Calculated properties

PBEsol0 gives trigonal TiSnS3Se (No. 156) (biaxially strained by -1.5% in the (0001) plane) (remark: doubtful: the step to a band edge, which was taken from another method's bands, may not hold here) a calculated band gap Eg of 0.9 eV.

PBE gives YSc4Al2N7 (I4mm) a calculated band gap Eg of 0.0 eV.

HSE06@PBE gives tetragonal HfZrO4 (No. 115) (+1.6% biaxial strain parallel to (001), zero out-of-plane strain) a calculated band gap Eg of 6.0 eV.

PBEsol gives orthorhombic Ba2SrHf3O9 (No. 65) (pressure: 5 GPa) a calculated band gap Eg of 3.6 eV.

PBEsol+D3(BJ) gives rhombohedral Al2AsSb (No. 160) ([0001] axis strained by -4.5%, remaining dimensions unchanged) a calculated band gap Eg of 0.5 eV.

PBEsol gives CdZnC4N4S4 (I-4) a calculated band gap Eg of 3.5 eV.

PBEsol predicts that rhombohedral MnCoSn2O6 (No. 146) (-3.6% biaxial strain parallel to (0001), zero out-of-plane strain) has a calculated band gap Eg of 0.0 eV.

HSE06@PBE predicts that tetragonal Ba2SrPbHf4O12 (No. 139) (-0.8% [100] uniaxial strain) has a calculated band gap Eg of 5.3 eV.